According to r2SCAN, tetragonal CaSc2Mg3 in P4/mmm, #123 has a bulk modulus of 41 GPa.
According to r2SCAN, Zr2IrAu in P4/mmm has a magnetization of 0.071 T and a Fermi-level spin polarization of 4 %.